r²SCAN predicts that interstitial C (C_{i}) diffusion in Pd (#225) (at the highest-energy saddle point for 3D diffusion, C coordinated by 4 Pd) (remark: run without spin, though r2SCAN would give the crystal moments) has a d_min(C-Pd) of 1.86 Å, a distance from C to the nearest ideal Pd lattice site of 1.61 Å and a C hop length of 1.69 Å.